Computed values

[B3LYP-D4/C-PCM with no outer waters] [In(C4H4O6)(OH)(H2O)4] in aqueous solution, octahedral, singlet, ligand bound by 1 carboxyl O, protonated at alcohol O ×2; ligand, in any protonation state: L-tartrate: O-H bond length of the most positive H = 0.973 Å, zero-point energy = 535.3 kJ/mol, coordination number of In = 6
[r2SCAN with half a core hole] amorphous oxide with a metal composition of In:Ga:Zn = 2:3:1, O atom (neighbours Ga at 1.81 Å (which has 4 O), Zn at 1.90 Å (4 O), Zn at 2.00 Å (3 O); 3.02 Å from the defect) at an O vacancy (charge 0; the missing O was bonded to 2 In, 1 Ga and 1 Zn; nearest metals Zn at 1.4 Å, In at 1.8 Å, In at 2.3 Å, Ga at 2.7 Å and Ga at 3.8 Å), 1 eV broadening, energy scale calibrated to ZnO's measured peak (remark: not checked against measurements; a learned potential made the glass): peak cross-section of the O K-edge absorption (1st of 3 peaks) = 1.28 Mb, peak cross-section of the O K-edge absorption (2nd of 3 peaks) = 0.61 Mb, peak cross-section of the O K-edge absorption (3rd of 3 peaks) = 0.53 Mb
[r2SCAN+rVV10] hydroxylated (101) face of α-cristobalite SiO2 with 4.9 OH nm⁻² present as single silanols, band of the skeletal bend at N bonded to two C, Hf and N (mixed with the skeletal bend at Hf bonded to two Cl, two N and two O; 2 modes per cell) at the reacting site after the step O-HfCl3* + Me2NNH2 → O-HfCl2(NHNMe2)* + HCl (earlier: HfCl4 binds at O-H and loses Cl as HCl), 1.6 nm² cell (remark: such values missed their lab check in r2SCAN+rVV10; the product may have lower forms): harmonic wavenumber of the band's lowest mode = 479 cm-1, harmonic wavenumber of the band's highest mode = 487 cm-1, harmonic wavenumber (as seen by a field normal to the surface) = 487 cm-1, harmonic wavenumber (as seen by a field parallel to the surface) = 482 cm-1
[G0W0@ωB97X-D3(BJ)//ωB97X-D3(BJ)] gaseous GaPhCl2, name: dichloro(phenyl)gallium (remark: not checked against measurements): binding energy of occupied level 14 (counted from the highest, with levels of like energy grouped) = 17.7 eV, binding energy of occupied level 15 (counted from the highest, with levels of like energy grouped) = 19.9 eV, binding energy of occupied level 16 (counted from the highest, with levels of like energy grouped) = 23.8 eV, binding energy of occupied level 17 (counted from the highest, with levels of like energy grouped) = 24.0 eV, binding energy of occupied level 18 (counted from the highest, with levels of like energy grouped) = 24.4 eV, binding energy of occupied level 19 (counted from the highest, with levels of like energy grouped) = 25.0 eV
[DD-PBE0 on HSE06 geometries] β-Si3N4, substitutional rhodium on the silicon site (RhSi), charge -2, spin 3/2, about Cs symmetry, nucleus: N with 3 Si at 1.71 to 1.74 Å, 4.53 Å from the atom with the most spin: isotropic ¹⁴N hyperfine coupling a = 1.24 MHz, axial ¹⁴N hyperfine coupling b (A∥ = a + 2b) = 0.22 MHz, quadrupole coupling eQVzz/h of ¹⁴N = -2.36 MHz, net spin on the atom (in its Voronoi cell) = 0.012 electrons
[r2SCAN+rVV10] substrate-free film of 5 cation planes cleaved parallel to (111) from a rhombohedral HfO2 crystal (R3), indexed on a 5.1 × 5.1 × 5.1 Å cell, with 2 × (O replaced by 2 F) on each face per 44 Å² cell, faces named by its polarization as cut (remark: not checked against measurements; the film left that phase as it relaxed, and what it became depends on the search): mean bond length of O bound to 4 cations (at the polarization's negative face) = 2.23 Å, mean Bader charge of O bound to 4 cations (at the polarization's negative face) = -1.35 e
[HSE06 ΔSCF on r2SCAN geometries] amorphous oxide with a metal composition of In:Ga:Zn = 2:1:3, Ga atom (neighbours O at 1.82, 1.82, 1.87 and 1.91 Å; nearest metal Ga at 2.89 Å; 2.25 Å from the defect) at interstitial H (charge +1; as a hydroxyl; nearest metals Ga at 2.2 Å, Zn at 2.4 Å, Zn at 2.6 Å, Ga at 2.9 Å and In at 2.9 Å) (remark: not checked against measurements; a learned potential made the glass; without the cell's charged background, about 0.2 eV higher per unit of positive charge): core-level Ga 2p binding-energy shift (relative to its element's mean in the defect-free film) = 0.33 eV
[LC-ωPBE-D3(BJ)/SMD//B3LYP-D4] Si(OSiH3)(SiH3)2-H + HF2⁻ (Si-H cleavage in water, Si native oxide cluster model), 3 further explicit waters, etchant at 1 mol/L, associative path (remark: this method missed its lab check): Gibbs energy barrier at 25 °C (largest rise from the reactants or any minimum reached first) = 71.9 kJ/mol, log10 of the Eyring rate per bond in s⁻¹ (25 °C, 1 mol/L of etchant) = 0.2